Computed values

Calculations on monoclinic CoCu2B2O6 (P21/c, monoclinic) with r2SCAN+U yield a net magnetic moment μ of 0.00 μB per atom.

With r2SCAN+rVV10, we obtain for InTe2 (Cmcm) a net magnetic moment μ of 0.00 μB per atom.

Calculations on triclinic Fe15O16 (P1, triclinic) with r2SCAN+U yield a net magnetic moment μ of 0.13 μB per atom.

Calculations on monoclinic Nb2Sr4O9 (P21/c, monoclinic) with HSEsol yield a net magnetic moment μ of 0.00 μB per atom.

With r2SCAN+rVV10, we obtain for rhombohedral Sn4SbTe3 (R-3m, rhombohedral) a net magnetic moment μ of 0.00 μB per atom.

Calculations on monoclinic MoTaCa2O6 (P21/c, monoclinic) with r2SCAN+U yield a net magnetic moment μ of 0.00 μB per atom.

With DFT-HSE06, we obtain for KGaTe (Imma) a net magnetic moment μ of 0.00 μB per atom.

With DFT-HSE06, we obtain for trigonal Nb4Ca5O15 (P-3c1, trigonal) a net magnetic moment μ of 0.00 μB per atom.